First-principles data

| crystal | space group | method | remark | E − E(Pmmm ordering) [meV atom⁻¹] |
|---|---|---|---|---|
| ordered Mg₀.₇₅Cd₀.₂₅F₂ | Amm2, no. 38 | r2SCAN0 | doubtful: it includes the strain energy of another functional's geometry | -16.31 |